{"formula": "glassy GeSiTeSe (atomic ratio Ge:Si:Te:Se = 24:26:26:24)", "xc": "r2SCAN with HSE06's shift", "remark": "a learned potential made the glass", "RI at 1550 nm": 3.139}
{"formula": "amorphous Ge19As17S33Se31", "xc": "r2SCAN with HSE06's shift", "remark": "a learned potential made the glass", "RI at 1550 nm": 2.383}
{"formula": "amorphous Si13Sb7Te80", "xc": "r2SCAN with HSE06's shift", "remark": "a learned potential made the glass", "RI at 1550 nm": 4.272}
{"formula": "amorphous Ge22Si14Se52Te12", "xc": "r2SCAN with HSE06's shift", "remark": "a learned potential made the glass", "RI at 1550 nm": 2.624}
{"formula": "glassy GeSbTe (atomic ratio Ge:Sb:Te = 42:21:37)", "xc": "r2SCAN with HSE06's shift", "remark": "a learned potential made the glass", "RI at 1550 nm": 5.266}
{"formula": "glassy GaSiSbTe (atomic ratio Ga:Si:Sb:Te = 27:19:8:46)", "xc": "r2SCAN with HSE06's shift", "remark": "a learned potential made the glass", "RI at 1550 nm": 3.546}
{"formula": "glassy GeTeSeS (atomic ratio Ge:Te:Se:S = 41:24:5:30)", "xc": "r2SCAN with HSE06's shift", "remark": "a learned potential made the glass", "RI at 1550 nm": 3.290}
{"formula": "glassy GeSiTeSe (atomic ratio Ge:Si:Te:Se = 20:30:19:31)", "xc": "r2SCAN with HSE06's shift", "remark": "a learned potential made the glass", "RI at 1550 nm": 3.019}